Calculated properties

Crystal  Space group  System  Theory  Remark  Result
amorphous HfO2 with 6.7 OH per nm²  -  reaction O-H* + MoO2Cl2 → O-MoO2Cl* + HCl at a full inhibitor layer of 3-hexyne (bound by hexyne + H* → C6H11*; 2.5 per nm²), 1.19 nm² cell  HSE06-D3(BJ)//r²SCAN+rVV10  not checked against measurements; one patch of a glass that a learned potential made  reaction energy (from the separated reactants to the separated products) 0.28 eV
O₂ adsorbed on (0001)-oriented ruthenium after prior adsorption of 1.3 C₅H₅ groups per nm²  -  supercell area of 1.59 nm²  rev-vdW-DF2  an adsorbed state may be short-lived; it may split as it lands  net Bader charge on the adsorbate -0.94 e; work function change on adsorption 0.15 eV; highest harmonic wavenumber of the adsorbate 570 cm-1
iridium  Fm3̄m, No. 225  (211) slab  optB88-vdW//rev-vdW-DF2  not checked against measurements  surface energy 2.9 J/m²
wurtzite beryllia  P6₃mc, No. 186  point defect Ni_{Be}  HSE06  -  distance from the Ni atom to its nearest neighbour, O (charge +1) 1.80 Å; displacement of the Ni atom from the lattice site (charge +1) 0.05 Å; distance from the Ni atom to its nearest neighbour, O (charge 0) 1.87 Å; displacement of the Ni atom from the lattice site (charge 0) 0.11 Å; distance from the Ni atom to its nearest neighbour, O (charge -1) 1.92 Å; displacement of the Ni atom from the lattice site (charge -1) 0.02 Å
Be₂Hf  P6/mmm, No. 191  r2SCAN-relaxed structure  PBEsol + Boltzmann transport with a constant mean free path  the same calculation in r2SCAN missed its lab check; the lattice has imaginary phonons at 295 K in one or more functionals  ordinary weak-field Hall coefficient at 295 K (negative if electron-like) (field along a) 0.548 ×10⁻¹⁰ m³/C; ordinary weak-field Hall coefficient at 295 K (negative if electron-like) (field along c) 3.07 ×10⁻¹⁰ m³/C; ordinary weak-field Hall coefficient at 295 K (negative if electron-like) (averaged over directions) 1.39 ×10⁻¹⁰ m³/C
β-Si₃N₄(0001) with surface group densities of 6.0 nm⁻² for NH₂ and 6.0 nm⁻² for NH  -  etch step (*N)2(*NH)SiCl + H2O(g) → (*N)2SiCl(OH)···*NH2 (H2O adding across the Si-N back bond (to *NH)), cell area 1.50 nm²  HSE06-D3(BJ)//r²SCAN+rVV10  not checked against measurements; other bonds change too; the product isn't quite the equation's  reaction energy (from the separated reactants to the product) -1.03 eV
(100) silicon with a 2×1 dimer reconstruction and every dimer atom singly F-terminated  -  etch step (*Si)2(*SiF)SiF + CF2(g) → (*Si)2SiF-CF2-*SiF (CF2 inserting into the Si-Si dimer bond), cell area 1.18 nm²  transition-state theory on r²SCAN+rVV10  this method missed its lab check on barriers; a barrierless path may exist  log10 of the rate of crossing the barrier in s⁻¹ (from the gas at 1 Torr, per free site, 25 °C) 3.2; log10 of the rate of crossing the barrier in s⁻¹ (from the gas at 1 Torr, per free site, 250 °C) 2.6; log10 of the rate of crossing the barrier in s⁻¹ (from the gas at 1 Torr, per free site, 600 °C) 2.4; log10 of the rate constant of crossing the barrier in s⁻¹ (from the adsorbed state, 25 °C) 8.7; log10 of the rate constant of crossing the barrier in s⁻¹ (from the adsorbed state, 250 °C) 10.3; log10 of the rate constant of crossing the barrier in s⁻¹ (from the adsorbed state, 600 °C) 11.1
α-cristobalite SiO2(101) with 4.9 single silanols per nm²  -  reaction O-Hf(C5H5)(NMe2)2* + NH3 → O-Hf(NH2)(NMe2)2* + CpH (co-reactant's ligand exchange; following O-H* + HfCp(NMe2)3 → O-Hf(C5H5)(NMe2)2* + HNMe2; the grafted Hf is bonded to one O of the surface), 1.63 nm² cell  ωB97M-V//r²SCAN+rVV10  not checked against measurements  adsorption energy before reaction (negative if bound) -0.67 eV; reaction energy (from the separated reactants to the separated products) 0.98 eV; reaction energy (from the separated reactants to the separated products, at the best site found) 0.81 eV; reaction energy (from the separated reactants to the adsorbed products, before desorption) 0.43 eV; desorption energy of the gaseous product 0.54 eV
amorphous InGaZnO4 of low density (4.75 g/cm³)  -  In atom (neighbours O at 2.05, 2.09, 2.09 and 2.15 Å; H at 1.85 Å; nearest metal Ga at 2.91 Å; 1.85 Å from the defect) at interstitial H (charge 0; as H on metal; nearest metals In at 1.8 Å, Ga at 3.0 Å, Ga at 3.6 Å, Zn at 3.6 Å and Zn at 4.3 Å)  LAK on r²SCAN geometries  a learned potential made the glass; the structure isn't a minimum in HSE06; the isotropic part lacks core polarization; this form is never the stable one in HSE06  isotropic ¹¹⁵In hyperfine coupling -894 MHz; principal ¹¹⁵In hyperfine value (smallest in size) -865 MHz; principal ¹¹⁵In hyperfine value (middle in size) -888 MHz; principal ¹¹⁵In hyperfine value (largest in size) -928 MHz
gaseous CF3NF2⁻  -  doublet, much stretched, anion of: pentafluoromethylamine  ωB97X-D3(BJ)  -  zero-point energy 0.567 eV; lowest harmonic wavenumber 106 cm-1; highest harmonic wavenumber 1262 cm-1
reaction 3 MoO2F2(g) + 4 CO(g) → Mo(s) + 2 MoOF3(g) + 4 CO2(g)  -  -  r²SCAN+rVV10//rev-vdW-DF2  this method missed its lab check, putting depositions too far uphill  electronic reaction energy -2.23 eV; reaction free energy with each gas at 1 bar (200 °C) -1.18 eV; reaction free energy with each gas at 1 bar (300 °C) -1.01 eV; reaction free energy with each gas at 1 bar (400 °C) -0.85 eV
gas-phase EI fragmentation pathway Sc(SH)₂ + e⁻ → [Sc(SH)]⁺ + SH + 2e⁻  -  -  CCSD(T)//ωB97X-D3(BJ)  not checked against measurements  thermochemical threshold energy at 0 K 10.34 eV
the reaction Ni(CH2CHCH)(Cp)* → Ni(Cp)* + CH2CHCH* on Ni-terminated δ-Ni2Si(100) (axes b < a < c)  -  -  rev-vdW-DF2  this method puts whole depositions too far uphill  reaction energy (each species adsorbed separately) 0.05 eV
interstitial H at the metastable form of the coincidence interface of C54 TiSi2(001) with N-terminated TiN(111)  -  1 solute atom/1.38 nm², supercell matching 7:19 surface cells, rotation θ = 4.2°, ε(TiN) = -3.1%, -3.6%, with a < b < c  r2SCAN  this method missed its lab check; an idealized interface, with no sites tried inside the TiN; the clean interface may be only metastable; the fracture surfaces are metastable; the host has moments that may be an artifact; the conductor would break within itself first  Rice-Wang change in the work of separation per solute atom (negative if embrittling) (solute on the TiSi2 fracture surface) -0.96 eV; change in the work of separation per area (solute on the TiSi2 fracture surface) -0.11 J/m²
polar orthorhombic zirconium oxide  -  point defect Pt_{Zr}, growth conditions chosen to minimise the dopant's formation energy, chemical potentials of 0 eV (Pt) and -8.99 eV (Zr) referenced to the elements  r²SCAN with HSE06 band edges  not checked against measurements  formation energy with Fermi level at valence band top (charge -4) 15.21 eV; formation energy with Fermi level in mid gap 1.50 eV
a regular Si-Si bond with added H near the interface of SiO2 on Si(001)  -  0.2 Å into the amorphous SiO2 from interface 2  HSE06  one site in one model; the passivant doesn't stay bonded at the defect; not checked against measurements  binding energy (positive if bound) relative to a free H atom (Fermi level at the CBM of Si) 1.43 eV
amorphous CaMgSi₂O₆ with one added Al atom  -  charge 0 e, most stable site in each amorphous cell, cell-averaged  PBEsol on r²SCAN geometries  not checked against measurements; a learned potential made the glass; charge or spin leaves the guest in some cells  solution energy (against bulk Al) 0.77 eV; solution energy (against a free Al atom) -3.04 eV
[SnF₅(OH)]2- + HF = [SnF₆]2- + H₂O (aqueous)  -  -  ωB97M-V/SMD//B3LYP-D4 with no outer waters  not checked against measurements, and ωB97M-V/SMD's mean absolute error on binding constants is 8.1 log units  log10 of the equilibrium constant at 25 °C 7.7; standard Gibbs energy of reaction at 25 °C -44.0 kJ/mol
H-terminated Si(001)-(2×1) stepped surface whose SB step edges are not rebonded  -  reaction H* + H* → H2(g) (recombinative desorption) at two neighbouring atoms of a step's edge (Ge-H and Ge-H), 4.73 nm² supercell  transition-state theory on r²SCAN+rVV10  this method missed its lab check on barriers; a spin crossing wasn't calculated; a state with two lone dangling bonds may have a lower, spin-polarized form  log10 of the rate constant of crossing the barrier in s⁻¹ (400 °C) -0.5; log10 of the rate constant of crossing the barrier in s⁻¹ (600 °C) 2.8; log10 of the rate constant of crossing the barrier in s⁻¹ (800 °C) 4.9; log10 of the rate constant of crossing the barrier in s⁻¹ (1000 °C) 6.3
wurtzite GaN with 16.7% Sr and 16.7% Ge on the cation sublattice  -  no applied stress, one SQS realization with cell contents Ga₃₂Sr₈Ge₈N₄₈, uniformly poled (one domain)  PBEsol  not checked against measurements; linear only in small strains; functionals disagree widely  piezoelectric constant e33 -0.19 C/m²
Ti(OiPr)4 adsorbed on bare rutile SnO2(110)  -  molecularly adsorbed at 0.58 per nm²  rev-vdW-DF2//r²SCAN+rVV10  not checked against measurements; depends on the slab's thickness  adsorption energy (negative if bound) -2.71 eV
Ga₂O₃ bulk  C2/m  etch reaction 1/2 Ga2O3(s) + 3 CH3OH(g) → Ga(OCH3)3(g) + 1.5 H2O(g)  HSE06-D3(BJ)//r²SCAN+rVV10  only r2SCAN+rVV10 has a lab check's verdict  overall reaction energy per atom removed 2.01 eV
wurtzite Al₀.₇₅Sc₀.₂₅N alloyed with Ga at 8.33% of the cation sites  -  (0001) film, equibiaxial strain +1%, one SQS realization, cell contents Al₃₂Sc₁₂Ga₄N₄₈  r2SCAN  not checked against measurements  static permittivity perpendicular to c (at fixed strain) 9.39; static permittivity along c (at fixed strain) 12.60
removal of CO from gaseous Co(CO)₂ to leave Co(CO)  -  -  CCSD(T)//ωB97X-D3(BJ)  not checked against measurements  bond dissociation energy at 0 K 1.94 eV